First-principles data

Task: estimate the rVV10 result for monoclinic Sn2TiSe6 (space group C2/m, #12).
Answer: E_f -0.5 eV per atom

Task: estimate the SevenNet-0 (machine-learned potential) result for RbYSeTe (space group R3m).
Answer: atomic volume 35 Å3/atom